DFT results

| Formula | Case | Method | Remark | NQCC C_Q for ¹⁷O [MHz] | Asymmetry ηQ of the quadrupole coupling tensor |
|---|---|---|---|---|---|
| InGaZnO4 in the amorphous state | O atom (bonded to 3 Ga at 1.87 to 1.93 Å), defect-free quenched configuration #3 | r²SCAN | such values missed their lab check; a learned potential made the glass | 5.22 | 0.27 |